compound & case & method & remark & C_Q(⁶⁹Ga) [MHz] & net unpaired spin inside the atomic Voronoi polyhedron [electrons] \\
\hline
gallium nitride & boron-fluorine pair (B_Ga–F_N), charge +1, spin 1/2, about C1 symmetry, nucleus: Ga with 4 N at 1.93 to 1.96 Å, 3.15 Å from the atom with the most spin & r²SCAN on HSE06 geometries & this charge is never the stable one & 3.09 & 0.011 \\